Calculated properties

Compound & System & Method & Remark & E$_B$(C 1s) (adsorbate-free surface E$_{vac}$ = 0, calibrated to one experimental line) [eV] \\
\hline
silylated SiO$_2$ (α-cristobalite, (101) face) with 2.4 –OSi(CH₃)₃ and 2.4 residual OH per nm² & C atom (in a molecule with no bond to the surface; bonded to H, O and C) of intact adsorbed benzaldehyde, at a coverage of 0.61/nm² & PBEsol ΔSCF on r2SCAN+rVV10 geometries & its lab check passed, but had no case like this; one of several forms of this termination; at best metastable, as a reacted form is lower; less sure, as electrons probably drifted into a level that the hole pulls down & 292.28 \\